DFT results

Q: What does PBEsol on r²SCAN+rVV10 geometries give for a free-standing α-Al2O3(0001) slab (corundum, R-3c) with 7 cation layers (indexed on a 4.8 × 4.8 × 13.0 Å cell, 2×2 cell, bare, doped with 2 N for O and 1 O vacancy per 78 Å² cell, dopants in the second cation layer) (remark: the same calculation in r2SCAN+rVV10 missed its lab check; includes a move of the O vacancy to the surface)?
A: The segregation energy from the film's middle (negative if favorable) is -0.970 eV per N.

Q: What does r²SCAN+rVV10 give for a free-standing (0001) film of 6 cation layers cut from hexagonal (P-3m1) La2O3 (indexed on a 3.9 × 3.9 × 6.1 Å cell, 2×2 cell, bare, doped with 2 N for O and 1 O vacancy per 53 Å² cell, dopants in the second cation layer) (remark: this method missed its lab check)?
A: The segregation energy from the film's middle (negative if favorable) is 0.112 eV per N.